[GFN1-xTB (tight binding)] B₂NP in P-4m2, tetragonal, -2.4% biaxial strain in the (001) plane: lowest optical phonon at the zone centre (negative if imaginary) = 388.4 cm⁻¹
[PET-OMat-S (machine-learned potential)] NbO₄Ru in Cmmm, orthorhombic: lowest optical phonon at the zone centre (negative if imaginary) = -93.90 cm⁻¹
[SevenNet-0 (machine-learned potential)] PtS₃SeSn in Ima2, orthorhombic: lowest optical phonon at the zone centre (negative if imaginary) = 33.57 cm⁻¹
[PET-OMAD-S (machine-learned potential)] Sc8AlBN10 in R-3m: lowest optical phonon at the zone centre (negative if imaginary) = -513.0 cm⁻¹
[MACE-MPA-0+D3(BJ) (machine-learned potential)] GaInPSb in P3m1, trigonal, +1.2% biaxial strain in the (0001) plane: lowest optical phonon at the zone centre (negative if imaginary) = 50.66 cm⁻¹
[GFN1-xTB (tight binding)] ordered In₀.₅Ga₀.₅P in P3m1, trigonal: lowest optical phonon at the zone centre (negative if imaginary) = 54.18 cm⁻¹
[GFN1-xTB (tight binding)] Sn3Ge2Si in Cm: lowest optical phonon at the zone centre (negative if imaginary) = 21.99 cm⁻¹
[PBEsol] Mg2ZnO3 in P-3m1, -3% uniaxial strain along [0001], other dimensions held: lowest optical phonon at the zone centre (negative if imaginary) = 158.9 cm⁻¹